At the PBEsol on HSE06 geometries level, an O vacancy (charge 0; 4.5 Å into the amorphous SiO2 from the interface; nearest its centre are Si at 1.3 Å, Si at 1.3 Å and O at 2.2 Å) in a stack of SiO₂/Si₀.₅Ge₀.₅(001) strained to Si (remark: atoms' shifts narrowly missed their lab check; one small model of the interface; the alloy is an ordered stand-in) shows a mean initial-state Si 2p core-level shift (CLS) in binding energy due to the defect for 2 atoms at 1.3 Å from its centre of 0.01 eV, a defect-induced initial-state O 1s CLS of a single atom at 2.2 Å from the centre of the defect of 0.09 eV, an initial-state contribution to the defect-induced O 1s binding-energy shift ΔEB of an individual atom 2.4 Å from the defect center (algebraically lower of 2 distinct shifts at that distance) of 0.04 eV, an initial-state O 1s BE shift due to the defect for the atom with the higher of 2 distinct values 2.4 Å from its center of 0.14 eV, a mean initial-state O 1s core-level shift (CLS) in binding energy due to the defect for 2 atoms at 2.5 Å from its centre of 0.01 eV and a defect-induced initial-state O 1s CLS of a single atom at 2.6 Å from the centre of the defect of 0.04 eV.

According to transition-state theory on RPBE//r2SCAN+rVV10, the etch step (*Ge)(*GeH)(*Si)Si(OH) + HF(g) + HF(g) → (*Ge)(*Si)SiF(OH) + *GeH2 + HF(g) (HF breaking the Si-Ge dimer bond, with a second HF as the proton's relay) on (100)-oriented Si₀.₅Ge₀.₅ with every surface dimer passivated as Si–OH and Ge–H, on alternate sides of the dimer row (Si site, nearest neighbors before the step: O 1.66 Å, Si 2.36 Å, Ge 2.40 Å, Ge 2.46 Å, bond broken: 2.46 Å, cell area: 1.22 nm²) (remark: r2SCAN+rVV10 missed its lab check on barriers; a higher saddle may lie on the way; one random arrangement of the alloy) has a log10 of the rate constant in s⁻¹ for reaction from the adsorbed state at 25 °C of -9.5, a log10 of the rate constant in s⁻¹ for reaction from the adsorbed state at 250 °C of 0.0 and a log10 of the rate constant in s⁻¹ for reaction from the adsorbed state at 600 °C of 5.1.

According to RPBE on r2SCAN geometries, Naᵢ diffusion in Pd₂Si in P-62m (remark: not checked against measurements) has a diffusion barrier along [001] of 2.35 eV and a formation energy of the highest transition state for Na migration, referenced to bulk Na of 3.45 eV.

According to r2SCAN, S substituting for Co at the coincidence interface of Si-terminated CoSi2(111) with Ti(0001) (substituting on the most open Co site, one solute atom per 0.86 nm², matched at 7:12 surface cells, rotated by 10.9°, Ti strained by -2.2% and -2.2%) (remark: not checked against measurements; an idealized interface, with no sites tried inside the Ti; the partner has distorted; a lower, rearranged form isn't counted; may depend strongly on the coverage; the host has moments that may be an artifact; the interface was relaxed in a higher electronic state) has an energy of the segregated solute minus that of the solute on a substitutional site in bulk CoSi₂ of 0.16 eV.

According to r2SCAN with half a core hole, an O atom (neighbours Ga at 1.81 Å (which has 4 O), Ga at 1.90 Å (5 O), In at 2.08 Å (5 O)) in amorphous In-Ga oxide (In:Ga = 1:2) (defect-free, quenched sample 8, 1 eV broadening, energy scale calibrated to ZnO's measured peak) (remark: not checked against measurements; a learned potential made the glass) has a σ_peak (O K-edge absorption, 1st of 3 peaks) of 0.99 Mb, an O K-edge XAS peak cross-section (peak 2 of 3) of 1.00 Mb and an O K-edge XAS peak height (absolute cross section, 3rd of 3 peaks) of 0.86 Mb.

According to r2SCAN, an interstitial Cu atom complexed with a substitutional C impurity at the O site (Cuᵢ–C_O) in α-quartz SiO₂ (total spin moment of 1 μB in the 0 charge state and 0 μB in the -1 charge state, with a metastable structure in the 0 charge state) (remark: such energies were too low in their lab check) has a vertical luminescence energy for conduction-band electron capture, initial defect charge 0 of 1.82 eV, a vertical absorption energy for exciting an electron from the defect at charge -1 to the conduction band of 4.13 eV, a vertical photoluminescence energy for hole capture at charge -1 of 2.48 eV and a vertical photoionisation energy for hole release from charge state 0 of 4.79 eV.

At the G0W0@ωB97X-D3(BJ)//ωB97X-D3(BJ) level, gaseous Al(NEt2)2 (name: bis(diethylamido)aluminium) (remark: not checked against measurements) shows a binding energy of the occupied level numbered 19 from the HOMO, degenerate sets counted once of 18.6 eV, a binding energy of the occupied level numbered 20 from the HOMO, degenerate sets counted once of 19.0 eV, a binding energy of the occupied level numbered 21 from the HOMO, degenerate sets counted once of 20.6 eV, a binding energy of the occupied level numbered 22 from the HOMO, degenerate sets counted once of 22.7 eV, a binding energy of the occupied level numbered 23 from the HOMO, degenerate sets counted once of 24.1 eV and a binding energy of the occupied level numbered 24 from the HOMO, degenerate sets counted once of 27.1 eV.

At the r2SCAN+rVV10 level, rearranged bare monoclinic HfO₂(001) after adsorption of 11.4 HBr/nm² (A = 1.05 nm² per surface cell) (remark: a rebuilt layer, which a real surface needn't reach; from a provisional projection) shows a mean ICOHP per H–O bond, added H with 1 O neighbours of -8.95 eV and an average covalent bond order ICOBI between H and O for newly added H bonded to 1 O of 0.73.

At the r2SCAN level, dissolved Hf in Nb in Im-3m (remark: this method missed its lab check on differences between solutes) shows a Q_vac (equilibrium, from the most stable site) of 3.08 eV.

At the optB88-vdW on rev-vdW-DF2 geometries level, an ordered monolayer of the phosphonic acid C18H39O3P (R-PO(OH)2 → RPO3H* + H*, R = octadecyl, H* on a surface anion) on clean rutile TiO₂(110) slab (remark: not checked against measurements; sensitive to the slab's thickness; a small difference, which magnifies errors; at one density or more, protons moved, so the layer isn't quite the equation's product) shows a reaction energy ΔEr per molecule inserted into the monolayer (from 2.61 to 3.49 molecules/nm², negative if downhill) of -4.2 eV.

According to r2SCAN+rVV10//rev-vdW-DF2, the surface step NH* + O* → OH* + N* over Co/Si-terminated CoSi₂(110) (remark: not checked against measurements) has a reaction energy relative to isolated adsorbed species, without coadsorbate interactions of 1.46 eV.

According to r2SCAN+rVV10//rev-vdW-DF2, C₂H₄_ads → 2 CH₂_ads on HfSi(210) (Si termination, b < c < a) (remark: the same calculation in rev-vdW-DF2 missed its lab check) has an activation energy from the adsorbed reactant of 1.30 eV and a transition-state energy relative to the gas-phase reactant of 0.41 eV.